DFT results

Within r²SCAN, Zn9Cu2Ba (I4_1/amd, no. 141) is found to have a 450 nm reflectance of 69 %, a 550 nm reflectance of 70 %, a 633 nm reflectance of 69 % and a 650 nm reflectance of 68 %.

Sn3Pd12Ca (P4/mmm, no. 123) was studied in r²SCAN, where its 450 nm reflectance equals 58 %, its 550 nm reflectance equals 65 %, its 633 nm reflectance equals 64 % and its 650 nm reflectance equals 64 %.

Within r²SCAN+rVV10, TiSbSe4 (C2/m, no. 12) is found to have a 450 nm reflectance of 32 %, a 550 nm reflectance of 32 %, a 633 nm reflectance of 33 % and a 650 nm reflectance of 33 %.

Rh3La2Ca2 (R-3m, no. 166) was studied in r²SCAN, where its 450 nm reflectance equals 42 %, its 550 nm reflectance equals 50 %, its 633 nm reflectance equals 56 % and its 650 nm reflectance equals 57 %.

Within r²SCAN, Mo8W3Ta (Immm, no. 71) is found to have a 450 nm reflectance of 58 %, a 550 nm reflectance of 56 %, a 633 nm reflectance of 59 % and a 650 nm reflectance of 60 %.

Within r²SCAN+rVV10, GeIrTe4 (C2/m, no. 12) is found to have a 450 nm reflectance of 52 %, a 550 nm reflectance of 54 %, a 633 nm reflectance of 57 % and a 650 nm reflectance of 57 %.

Rh2NiFe (P4/mmm, no. 123) was studied in r²SCAN, where its 450 nm reflectance equals 68 %, its 550 nm reflectance equals 70 %, its 633 nm reflectance equals 69 % and its 650 nm reflectance equals 69 %.

PdLaGeSi2 (I4mm, no. 107) was studied in r²SCAN, where its 450 nm reflectance equals 54 %, its 550 nm reflectance equals 55 %, its 633 nm reflectance equals 58 % and its 650 nm reflectance equals 57 %.